formula & symmetry & system & theory & remark & result \\
\hline
monoclinic Ba3Cu6SiGe2 & C2/m & +1.5% biaxial strain parallel to (001) & HSE & doubtful & strain-induced change in total energy 5.002 meV/atom \\
cubic NbCoCu4 & F-43m & (001) plane strained biaxially by +3%, remaining dimensions unchanged & SevenNet-l3i5 (machine-learned potential) & - & strain-induced change in total energy 29.14 meV/atom; average in-plane normal stress (+ tensile, − compressive) 10.88 GPa \\
monoclinic SnGe5 & P2_1/m & +0.5% biaxial strain parallel to (001) & MACE-MPA-0 (machine-learned potential) & - & strain-induced change in total energy 0.488 meV/atom; average in-plane normal stress (+ tensile, − compressive) 0.617 GPa \\
FeB-type MnB & Pnma & +1.5% biaxial strain in the (010) plane, other dimensions held & SevenNet-0 (machine-learned potential) & - & strain-induced change in total energy 5.277 meV/atom; average in-plane normal stress (+ tensile, − compressive) 6.585 GPa \\
monoclinic YScSe2O6F2 & Pm & +1.6% biaxial strain parallel to (010) & MACE-MPA-0 (machine-learned potential) & - & strain-induced change in total energy 3.663 meV/atom; average in-plane normal stress (+ tensile, − compressive) 2.179 GPa \\
monoclinic VFe2Pt2 & C2/m & ε_[010] = +1%, uniaxial & PET-OMat-S (machine-learned potential) & - & strain-induced change in total energy 0.357 meV/atom; uniaxial stress σ (positive in tension) 0.876 GPa \\
cubic MnRhCoGe & F-43m & ε_[111] = -1%, uniaxial & PET-OMat-S (machine-learned potential) & - & strain-induced change in total energy 1.057 meV/atom; uniaxial stress σ (positive in tension) -2.602 GPa \\
tetragonal BeCu2GeS4 & I-4 & -1.5% biaxial strain parallel to (001) & PET-OMat-S+D3(BJ) (machine-learned potential) & - & strain-induced change in total energy 2.827 meV/atom; average in-plane normal stress (+ tensile, − compressive) -1.817 GPa \\
monoclinic Cd5ZnS2Te4 & Cm & +3% biaxial strain parallel to (001) & HSE & doubtful: two programs disagree under PBEsol & strain-induced change in total energy 13.62 meV/atom \\
36H-SiC & - & -0.75% biaxial strain parallel to (0001) & GGA-PBEsol & - & strain-induced change in total energy 2.201 meV/atom; average in-plane normal stress (+ tensile, − compressive) -4.614 GPa \\
monoclinic AgCuO2 & P2_1/c & +5.4% [100]/[010] shear strain & GGA-PBEsol & - & strain-induced change in total energy 4.368 meV/atom; shear stress τ 2.271 GPa \\
Ta2Mn3Al & P4/mmm & -3.6% biaxial strain in the (110) plane & MACE-MPA-0 (machine-learned potential) & - & strain-induced change in total energy 48.76 meV/atom; average in-plane normal stress (+ tensile, − compressive) -17.05 GPa \\